compound  space group  case  functional  remark  result
Ta2Ru2RhCo3  No. 12  -  r2SCAN+SOC  -  near-Fermi-level density of states (DOS, window half-width ≈ 0.2 eV) 0.866 states/eV per atom
epsilon1-Cu3Ge  No. 59  +1% equibiaxial strain in (010)  PET-OMAD-S (machine-learned potential)  without LO-TO splitting  top zone-centre optical mode 220 cm⁻¹
Ti4CuGaN2  P-6m2  -  GGA-PBEsol  -  room-temperature resistivity 50.1 uOhm cm
Cd8SeTe7  P-42m  -  GGA-PBEsol  -  wavenumber of the lowest-lying optical phonon at the Brillouin zone centre (negative if imaginary) 32.13 cm⁻¹
La3P2S  No. 164  -  r2SCAN+rVV10+SOC  -  calculated electronic band gap 0.00 eV
Ba2LaBiO6  No. 225  -  GGA-PBEsol  without LO-TO splitting  top zone-centre optical mode 686 cm⁻¹
In6SbAs5  No. 8  -  r²SCAN  -  formation energy per atom -0.22 eV atom⁻¹
HgInAsSe  No. 160  -  r²SCAN  -  modulus of rigidity (Hill average) 21.19 GPa; Hill-averaged Young's modulus 56.10 GPa; C11 84.17 GPa; C12 36.34 GPa; C13 34.74 GPa; C33 98.61 GPa